DFT results

compound & symmetry & functional & single-crystal elastic constant C44 [GPa] & Poisson's ratio (Voigt–Reuss–Hill average) \\
\hline
NiCo$_{4}$Fe$_{5}$ & P4/mmm, no. 123 & EAM (force field) & 123.7 & 0.339 \\